Q: What does HSE06-D3(BJ)//r2SCAN+rVV10 give for the reaction La(dmae)* + 2 Cl* → La vacancy + LaCl2(dmae)(g) (dmae = 2-dimethylaminoethoxide) at a top La atom (originally bonded to 8 Cl) on LaCl3(10-10) slab (surface area of 1.96 nm² per cell) (remark: not checked against measurements)?
A: The ΔE_des of the etch product is 5.02 eV.

Q: What does ωB97M-V//r2SCAN+rVV10 give for the reaction Zr(OH)4* → Zr vacancy + Zr(OH)4(g) at a top Zr atom (originally bonded to 6 F; already out on the surface, 6.4 Å from its lattice site) on fluorinated monoclinic ZrO2(-111) surface at a F coverage of 18.0 nm⁻² (1.33 nm² cell of a rebuilt version of the surface) (remark: not checked against measurements; a state may be metastable; the surface has many rebuilt forms, and lower ones may exist; the surface is metastable, as it has a lower form)?
A: The ΔE_des of the etch product is 4.01 eV.

Task: estimate the ωB97M-V//r2SCAN+rVV10 result for the reaction Hf(NMe2)4* → Hf vacancy + Hf(NMe2)4(g) at a top Hf atom (originally bonded to 6 F) on HfOF2 in the amorphous phase (surface area of 1.39 nm² per cell) (remark: not checked against measurements; one site of one small amorphous model).
Answer: ΔE_des of the etch product 3.88 eV

Task: estimate the RPBE//r2SCAN+rVV10 result for the reaction Al(CF3COO)* + 2 F* → Al vacancy + AlF2(CF3COO)(g) at a top Al atom (originally bonded to 5 F) on alpha-AlF3 (01-12), 5-fold coordinated site (surface area of 1.92 nm² per cell) (remark: not checked against measurements).
Answer: ΔE_des of the etch product 3.53 eV

Q: What does RPBE//r2SCAN+rVV10 give for the reaction Sc(tfac)2* + F* → Sc vacancy + ScF(tfac)2(g) (tfac = trifluoroacetylacetonate) at a top Sc atom (originally bonded to 5 F) on ScF3(100), fivefold site (surface area of 1.62 nm² per cell) (remark: not checked against measurements; a state may be metastable; includes a rearrangement of the surface; the vacancy's form may be peculiar to r2SCAN+rVV10)?
A: The ΔE_des of the etch product is 1.99 eV.

Q: What does HSE06-D3(BJ)//r2SCAN+rVV10 give for the reaction Zn(Me2amd)2* → Zn vacancy + Zn(Me2amd)2(g) (Me2amd = N,N'-dimethylacetamidinate) at a top Zn atom (originally bonded to 4 Cl) on δ-ZnCl2(100) (1.82 nm² cell) (remark: not checked against measurements; a state may be metastable)?
A: The ΔE_des of the etch product is 2.69 eV.

Q: What does r2SCAN+rVV10 give for the reaction Sn(CH3CN)* + 4 F* → Sn vacancy + SnF4(CH3CN)(g) at a top Sn atom (originally bonded to 6 F) on SnF4(001) (1.65 nm² cell) (remark: not checked against measurements)?
A: The ΔE_des of the etch product is 4.74 eV.

Q: What does rev-vdW-DF2//r2SCAN+rVV10 give for the reaction Mg(PF3)2* + 2 Cl* → Mg vacancy + MgCl2(PF3)2(g) at a top Mg atom (originally bonded to 5 Cl) on MgCl2(10-14) slab (surface area of 1.56 nm² per cell) (remark: not checked against measurements; a state may be metastable)?
A: The ΔE_des of the etch product is 2.33 eV.

Q: What does HSE06-D3(BJ)//r2SCAN+rVV10 give for the reaction La(acnac)2* + F* → La vacancy + LaF(acnac)2(g) (acnac = 4-iminopent-2-en-2-olate) at a top La atom (originally bonded to 9 F) on LaF3(0001) slab (surface area of 1.33 nm² per cell) (remark: not checked against measurements; a state may be metastable)?
A: The ΔE_des of the etch product is 5.44 eV.

Q: What does HSE06-D3(BJ)//r2SCAN+rVV10 give for the reaction GaBr2* + F* → Ga vacancy + GaFBr2(g) at a top Ga atom (originally bonded to 6 F) on six-coordinated surface site of GaF3(01-12) (surface area of 2.01 nm² per cell) (remark: not checked against measurements; a state may be metastable)?
A: The ΔE_des of the etch product is 3.42 eV.

Task: estimate the HSE06-D3(BJ)//r2SCAN+rVV10 result for the reaction Y(HCOO)3* → Y vacancy + Y(HCOO)3(g) at a top Y atom (originally bonded to 8 F) on YF3(010) slab (surface area of 1.66 nm² per cell) (remark: not checked against measurements; a state may be metastable).
Answer: ΔE_des of the etch product 5.75 eV

Q: What does RPBE//r2SCAN+rVV10 give for the reaction Mn(OiPr)* + Cl* → Mn vacancy + MnCl(OiPr)(g) at a top Mn atom (originally bonded to 5 Cl) on MnCl2(10-14) (1.58 nm² cell) (remark: not checked against measurements)?
A: The ΔE_des of the etch product is 0.71 eV.

Task: estimate the RPBE//r2SCAN+rVV10 result for the reaction PbI2* → Pb vacancy + PbI2(g) at a top Pb atom (originally bonded to 7 F) on (111) face of β-PbF2 (surface area of 1.35 nm² per cell) (remark: not checked against measurements; may include a rearrangement of the surface; the vacancy's form may be peculiar to r2SCAN+rVV10).
Answer: ΔE_des of the etch product 1.45 eV

Q: What does ωB97M-V//r2SCAN+rVV10 give for the reaction Zr(HCOO)* + 3 F* → ZrF3(HCOO)(g) at the added Zr atom (originally bonded to 6 F) on β-ZrF4(100) with one added ZrF4 unit (surface area of 1.54 nm² per cell) (remark: not checked against measurements)?
A: The ΔE_des of the etch product is 2.72 eV.

Task: estimate the rev-vdW-DF2//r2SCAN+rVV10 result for the reaction Cu(NH2)2* → Cu vacancy + Cu(NH2)2(g) at a top Cu atom (originally bonded to 4 Cl) on CuCl2(001) (1.67 nm² cell) (remark: not checked against measurements; a lower magnetic state may exist; another spin state is close in energy; its electronic state is in doubt).
Answer: ΔE_des of the etch product 3.29 eV

Q: What does rev-vdW-DF2//r2SCAN+rVV10 give for the reaction Hf(CF3COO)2* + 2 Cl* → Hf vacancy + HfCl2(CF3COO)2(g) at a top Hf atom (originally bonded to 4 O and 3 Cl) on chlorinated (-111)-oriented slab of monoclinic HfO2 with 9.2 × 10¹⁴ chlorine atoms per cm² (surface area of 1.31 nm² per cell) (remark: not checked against measurements; includes the strain of a crowded layer; may include a rearrangement of the surface)?
A: The ΔE_des of the etch product is 2.46 eV.

Task: estimate the HSE06-D3(BJ)//r2SCAN+rVV10 result for the reaction InI3* → In vacancy + InI3(g) at a top In atom (originally bonded to 3 O and 3 F) on fluorinated bixbyite In2O3(111), with 3.4 F per nm² (1.78 nm² cell) (remark: not checked against measurements; a state may be metastable).
Answer: ΔE_des of the etch product 5.34 eV

Q: What does r2SCAN+rVV10 give for the reaction SrI* + F* → Sr vacancy + SrFI(g) at a top Sr atom (originally bonded to 7 F) on SrF2(111) (1.29 nm² cell) (remark: not checked against measurements)?
A: The ΔE_des of the etch product is 6.58 eV.